Computed values

We ran MS-B86bl on CaAu2Ag2 (space group I4/mmm) and found that its formation energy is -0.38 eV per atom.

We ran LDA on Y₂Fe₄Si₃Ge (space group Amm2, no. 38) and found that its density of states within about 0.2 eV of the Fermi level is 0.879 states/eV per atom.

We ran r²SCAN on SrAg₂PbS₄ (space group I4̄2m, no. 121) (uniaxial [100] strain of +1.5%) and found that its lattice constant c is 7.785 Å, its density is 5.554 g/cm³, its mean distance to the nearest neighbour is 2.613 Å, its shortest distance from S to its first shell of neighbours is 2.494 Å, its longest distance from S to its first shell of neighbours is 2.500 Å and its mean transverse strain is -0.475 %.

When Hg₄MgS₅ (space group R3m, no. 160) is calculated with HSE06, the calculated smallest direct gap is 0.786 eV.

When Ba₂PbF₆ (space group Immm, no. 71) is calculated with optB88-vdW, the volume is 18.8 Å³ per atom.

We ran MACE-MPA-0 (machine-learned potential) on MgCdZn₂Se₄ (space group Amm2, no. 38) and found that its lowest optical phonon at the zone centre (negative if imaginary) is 38.20 cm⁻¹.

When Ir₂Cu₂Ni (space group C2/m, no. 12) is calculated with AM05, the density of states within about 0.2 eV of the Fermi level is 0.920 states/eV per atom and the largest spin moment on one atom is 0.079 μB.

We ran PET-MAD-S 1.6 (machine-learned potential) on AlSnO₃ (space group P3̄1m, no. 162) and found that its shear modulus (Hill average) is 47.29 GPa, its Young's modulus (Hill average) is 124.5 GPa, its elastic constant C11 is 243.1 GPa, its elastic constant C12 is 73.85 GPa, its elastic constant C13 is 63.15 GPa and its elastic constant C33 is 154.9 GPa.

We ran r²SCAN on Ca3MoO6 (space group R-3) (remark: without LO-TO splitting) and found that its highest zone-center phonon frequency is 778 cm⁻¹.

When GeSi7 (space group P3m1) (-1.5% biaxial strain in the (10-10) plane) is calculated with OFR2, the energy relative to the unstrained cell is 6.545 meV/atom and the mean in-plane stress, positive in tension is -3.382 GPa.

We ran HSE06 on Li₃LaAs₂ (space group P3̄m1, no. 164) and found that its volume is 19.0 Å³ per atom.

We ran MACE-MPA-0 (machine-learned potential) on CaFe₂Al₃ (space group P4/mmm, no. 123) (shear strain of +3.38% between the [110] and [001] directions) (remark: without LO-TO splitting) and found that its highest zone-center phonon frequency is 285 cm⁻¹.